Simulation summary

Calculations on ilmenite-type O₃SnZn (face: (1 1 0)) with a search for surface states (r2SCAN) yield a theoretical combined extension of occupied and unoccupied surface states into the gap of 0.71 eV, a theoretical extension of filled surface states into the gap from the valence band edge of 0.71 eV and a theoretical intrusion of empty surface bands into the bulk gap of 0.00 eV.

With r2SCAN, we obtain for a dilute O solute in delta′-NbN [P63/mmc] a solution energy of O on the N site of -3.10 eV, a solution energy of O on the N site at saturation of 0.85 eV and a ΔV per O-for-N substitution of 1.0 Å^3.

Calculations on CaF₄S₂Sb₂ [I4/mmm, tetragonal] with HSE06 yield a theoretical smallest direct gap of 2.43 eV.

With r2SCAN, we obtain for the (211) surface of BaBiPd [Pnma, orthorhombic] (remark: perhaps lowered by a distortion) a γ_surf of 0.45 J/m^2.

Calculations on Mg3HgS4 [P-43m] with r2SCAN yield a formation energy from the elements of -1.28 eV per atom.

With r2SCAN, we obtain for CGa₂Zr₆ [P2₁/c, monoclinic] a volume of 19.8 A^3/atom.

Calculations on B₄C [Cm, monoclinic] with G0W0@r2SCAN, before the exciton yield a theoretical G0W0 band gap without excitonic effects of 4.04 eV.

Calculations on Sc₆Te₂Zn [P-62m, hexagonal] with r2SCAN yield a bulk modulus B_0 of 74 GPa.

With r2SCAN, we obtain for HfVB4 [P6/mmm] a formation energy from the elements of -0.89 eV per atom.

Calculations on eta-carbide-type OTi₃Zn₃ with r2SCAN+rVV10 yield a mass per unit volume of 6.45 g/cm³, an energy relative to competing phases of -16 meV/atom, a cohesive energy of 4.29 eV per atom and an electronic density of states at the Fermi level N(E_F) of 0.63 per eV per atom.

With r2SCAN, we obtain for the C interstitial in Al₅ScTi₂ [I4/mmm, tetragonal] an E_b of one added C atom of 0.39 eV, an effective volume of one added carbon atom of 5.9 Å^3 and a change in total magnetic moment of the cell on adding one C atom of 1.71 Bohr magnetons.

With r2SCAN+rVV10, we obtain for VS5 [C2/c] (no spin) a theoretical bandgap of 0.00 eV.

Calculations on GeHfTe₄ [Cmc2₁, orthorhombic] with HSE06+D3 yield a net magnetization of 0.00 μB/atom.

Calculations on Au₅Cu₄ [I4/mmm, tetragonal] with r2SCAN yield a net magnetization of 0.00 μB/atom.

Calculations on NaBa3VO6 [R-3c] with r2SCAN yield a net magnetization of 0.00 μB/atom.

Calculations on the Ag interstitial in AlIn₂Sb₃ [I-4m2, tetragonal] with the study of a defect (r2SCAN+rVV10, against HSE06's band edges) yield a ΔH_f of the defect at E_F = E_VBM + E_g/2 in its most favorable growth limit of 1.19 eV and an interstitial formation energy at mid-gap (elemental reference) of 1.19 eV.